First-principles data

According to r2SCAN, Ir2MnTe6 (001) (space group C2/m) (terminated by half a plane of Mn, with Te beneath) has a shift of the outer Mn atoms toward the vacuum, relative to the slab midplane of -2.40 Å. At the r2SCAN level, the (111) face of LaSF (lanthanum sulfofluoride) (space group P4/nmm) (La-terminated, with S beneath) shows a shift of the outer La atoms toward the vacuum, relative to the slab midplane of -0.32 Å. At the r2SCAN level, hexagonal diamond elemental silicon (0001) (Si-terminated, with Si beneath) shows a shift of the outer Si atoms toward the vacuum, relative to the slab midplane of -0.11 Å. According to r2SCAN, Ga2Co3Mn (001) (space group Cmmm) (terminated by half a plane of Co, with MnGa2 beneath) has a shift of the outer Co atoms toward the vacuum, relative to the slab midplane of -0.05 Å. According to r2SCAN, the (11-20) face of VS (vanadium(II) sulfide) (space group P63/mmc) (S-terminated, with V beneath) has a shift of the outer S atoms toward the vacuum, relative to the slab midplane of 0.07 Å. At the r2SCAN level, TiHf3N2 (010) (space group Amm2) (Hf-terminated, with HfTiN2 beneath) shows a shift of the outer Hf atoms toward the vacuum, relative to the slab midplane of -0.17 Å. According to r2SCAN, Rh4LaBa (110) (space group F-43m) (terminated by half a plane of Rh, with BaLaRh2 beneath) has a shift of the outer Rh atoms toward the vacuum, relative to the slab midplane of -0.28 Å. At the r2SCAN+rVV10 level, C8H11NO7 (1-10) (space group P-1) (HO-terminated, with O beneath) shows a shift of the outer H atoms toward the vacuum, relative to the slab midplane of -0.12 Å and a shift of the outer O atoms toward the vacuum, relative to the slab midplane of -0.07 Å. At the r2SCAN level, the (10-10) surface of HfNiAl (space group P-62m) (ending in Hf over Ni) shows a shift of the outer Hf atoms toward the vacuum, relative to the slab midplane of -0.14 Å. At the r2SCAN+U level, V3SrO7 (100) (space group Pnma) (Sr-terminated, with 2 O, O and 2 V beneath) shows a shift of the outer Sr atoms toward the vacuum, relative to the slab midplane of -0.66 Å. According to r2SCAN+rVV10, Y4Se2S (10-11) (space group R-3m) (terminated by half a plane of S, with Y beneath) has a shift of the outer S atoms toward the vacuum, relative to the slab midplane of 0.01 Å. According to r2SCAN, bcc elemental sodium (100) (terminated by half a plane of Na, with Na beneath) has a shift of the outer Na atoms toward the vacuum, relative to the slab midplane of -0.23 Å. At the r2SCAN level, cubic zirconium(IV) pyrophosphate (100) (space group Pa-3) (O-terminated, with P beneath) shows a shift of the outer O atoms toward the vacuum, relative to the slab midplane of -0.25 Å. According to r2SCAN+rVV10, TiTe5 (041) (space group Cmcm) (Te-terminated, with Te, half a plane of Ti, Te, 2 Te, Te and 2 Te beneath) has a shift of the outer Te atoms toward the vacuum, relative to the slab midplane of 0.04 Å. According to r2SCAN+rVV10, the (100) surface of β-TeO2 (space group Pbca) (ending in half a plane of Te over half a plane of O, half a plane of O, half a plane of O, half a plane of O, half a plane of Te and Te) has a shift of the outer Te atoms toward the vacuum, relative to the slab midplane of -0.46 Å. According to r2SCAN, UCd2O5 (100) (space group C2/c) (O-terminated, with Cd beneath) has a shift of the outer O atoms toward the vacuum, relative to the slab midplane of -0.07 Å. At the r2SCAN level, Zn3ZrMg (001) (space group Cmcm) (Zn3ZrMg-terminated, with Zn3ZrMg beneath) shows a shift of the outer Mg atoms toward the vacuum, relative to the slab midplane of 0.04 Å and a shift of the outer Zr atoms toward the vacuum, relative to the slab midplane of -0.14 Å. At the r2SCAN level, PdSrO3 (110) (space group C2221) (Sr-terminated, with O beneath) shows a shift of the outer Sr atoms toward the vacuum, relative to the slab midplane of -0.27 Å. At the r2SCAN level, rock-salt thulium mononitride (110) (TmN-terminated, with TmN beneath) shows a shift of the outer Tm atoms toward the vacuum, relative to the slab midplane of -0.10 Å and a shift of the outer N atoms toward the vacuum, relative to the slab midplane of -0.16 Å. At the r2SCAN level, Pd4La3Si4 (100) (space group Immm) (Pd4La3Si4-terminated, with Pd4La3Si4 beneath) shows a shift of the outer Si atoms toward the vacuum, relative to the slab midplane of -0.02 Å and a shift of the outer La atoms toward the vacuum, relative to the slab midplane of -0.16 Å. At the r2SCAN level, the (101) surface of BaLa2In2O7 (space group P42/mnm) (ending in LaO2 over InO) shows a shift of the outer La atoms toward the vacuum, relative to the slab midplane of -0.17 Å. At the r2SCAN+rVV10 level, BiZnSr2N (001) (space group P21/m) (Sr-terminated, with Bi beneath) shows a shift of the outer Sr atoms toward the vacuum, relative to the slab midplane of -0.15 Å. At the r2SCAN level, Al2Au4La3 (010) (space group C2/m) (Al2Au4La3-terminated, with Al2Au4La3 beneath) shows a shift of the outer Au atoms toward the vacuum, relative to the slab midplane of -0.12 Å and a shift of the outer Al atoms toward the vacuum, relative to the slab midplane of 0.12 Å. At the r2SCAN level, the (11-20) face of LaInO3 (lanthanum indium oxide) (space group P63/mmc) (LaInO3-terminated, with LaInO3 beneath) shows a shift of the outer La atoms toward the vacuum, relative to the slab midplane of -0.07 Å and a shift of the outer In atoms toward the vacuum, relative to the slab midplane of -0.32 Å.